Calculated properties

V$_2$N (divanadium nitride) (space group P$\bar{3}$1m), Ag on the vanadium site (Ag$_\text{V}$), rich limits from the elemental reference phases or the onset of spontaneous vacancy formation, neglecting secondary compound phases by PBEsol on r2SCAN geometries (remark: not checked against measurements) → solution energy (V-rich, Ag from bulk Ag) 4.31 eV, solution energy (N-rich, Ag from bulk Ag) 2.62 eV